We ran SG4 on the (100) facet of CdHg2Zn2Se5 (Imm2, No. 44) (d_slab = 8.3 Å) and found that its calculated smallest direct gap is 0.910 eV.
We ran r²SCAN on the (100) surface of Pt5Ni4 (C2/m) (8.0 Å film) and found that its mean distance to the nearest neighbour is 2.524 Å, its distance between the film's outermost nuclei is 6.529 Å and its shortest distance between two atoms is 2.436 Å.